Simulation summary

Calculations on the vanadium iron antimonide VFeSb (space group P6<sub>3</sub>/mmc) with PBEsol yield a net moment of 0.18 μB/atom.